Calculated properties

CaSnO3 (Imma), electrons / r²SCAN + spin-orbit coupling / max. power factor/τ (T = 300 K) 2.6 ×10¹⁰ W/(m K² s) / max. power factor/τ (T = 600 K) 7.2 ×10¹⁰ W/(m K² s) / max. power factor/τ (T = 900 K) 13 ×10¹⁰ W/(m K² s)
Al2ScCON (R-3m, No. 166), p-type carriers / HSE06 + spin-orbit coupling / max. power factor/τ (T = 300 K) 8.0 ×10¹⁰ W/(m K² s) / max. power factor/τ (T = 600 K) 16 ×10¹⁰ W/(m K² s) / max. power factor/τ (T = 900 K) 22 ×10¹⁰ W/(m K² s)